With TASK, we obtain for a sheet of H2P2ZrO6 [P-3] (2 layers) a directionally averaged hole effective mass (harmonic mean) of 2.737 m_e.

With DFT-PBEsol, we obtain for BaHBrCl [Pm] (remark: doubtful) a directionally averaged hole effective mass (harmonic mean) of 1.022 m_e.

Calculations on a nanosheet of Hf₄S₁₀Sn [C2/m] (number of layers: 1) with r2SCAN+D3(BJ) yield a directionally averaged hole effective mass (harmonic mean) of 0.371 m_e.

Calculations on Br₅ClHgInTl [P1] with DFT (r2SCAN) yield a directionally averaged hole effective mass (harmonic mean) of 0.930 m_e, an isotropic shear modulus μ (Hill approximation) of 3.98 GPa, a modulus of elasticity (Hill average) of 10.92 GPa, a Poisson's ratio (Hill) of 0.371, a polycrystalline P-wave velocity of 1.951 km/s and a S-wave velocity of the polycrystalline material of 0.884 km/s.

With DFT-PBEsol, we obtain for Ba₂O₂Sc₂Te₃ [C2/m] (remark: doubtful) a directionally averaged hole effective mass (harmonic mean) of 0.315 m_e.

Calculations on S₂Sc₂Se [Immm] with rev-vdW-DF2 yield a directionally averaged hole effective mass (harmonic mean) of 0.329 m_e.

Calculations on GaAl2As3 [Cmc21] with DFT-PBEsol yield a directionally averaged hole effective mass (harmonic mean) of 0.226 m_e, an isotropic shear modulus μ (Hill approximation) of 38.80 GPa, a modulus of elasticity (Hill average) of 98.64 GPa, a Poisson's ratio (Hill) of 0.271 and a theoretical Vickers hardness (Hv, empirical model) of 5.859 GPa.

Calculations on BiGa₂Hf₃Ni₄SbZr [C2] with DFT (r2SCAN) yield a directionally averaged hole effective mass (harmonic mean) of 0.544 m_e and a ΔH_mix relative to Hf₃ZrNi₄Ga₂Sb₂ (C2) and Hf₃ZrNi₄Ga₂Bi₂ (C2) of 2.002 meV per atom.

Calculations on AgAuK₂SSe [Cm] with HISS yield a directionally averaged hole effective mass (harmonic mean) of 0.776 m_e and a ΔH_mix relative to K₂AgAuS₂ (P-6m2) and K₂AgAuSe₂ (P-6m2) of 3.639 meV per atom.

With mBEEF, we obtain for BaHfAs2O8 [C2/m] (remark: doubtful) a directionally averaged hole effective mass (harmonic mean) of 4.074 m_e.

Calculations on K₂Rh₂S₃Se [Cm] with DFT (r2SCAN) yield a directionally averaged hole effective mass (harmonic mean) of 1.354 m_e, an isotropic shear modulus μ (Hill approximation) of 37.32 GPa, a modulus of elasticity (Hill average) of 94.68 GPa, a ΔH_mix relative to KRhSe₂ (P-3m1) and KRhS₂ (P-3m1) of 7.966 meV per atom, a Poisson's ratio (Hill) of 0.269 and a polycrystalline P-wave velocity of 5.089 km/s.

Calculations on N₁₀TaV₅ [Cm] with rMS-RPBEl (remark: doubtful) yield a directionally averaged hole effective mass (harmonic mean) of 0.869 m_e.

In the lab, TiO2 (anatase, I41/amd) shows a hole mass of 0.8 m_e. With DFT (LDA), we obtain for TiO2 [P6222] (remark: doubtful) a directionally averaged hole effective mass (harmonic mean) of 1.649 m_e.

Calculations on C₈N₄H₂₄BrCl [P2₁] with DFT (r2SCAN) (remark: doubtful) yield a directionally averaged hole effective mass (harmonic mean) of 3.866 m_e.

Calculations on Ca₂Mn₃O₁₆Re [Cm] with r2SCAN+rVV10 (remark: doubtful) yield a directionally averaged hole effective mass (harmonic mean) of 3.485 m_e.

With DFT (LDA), we obtain for AlBi₃Cs₃Ga₂H₃ [R3] (remark: doubtful: the gap is so narrow that the bands may be inverted) a directionally averaged hole effective mass (harmonic mean) of 0.042 m_e.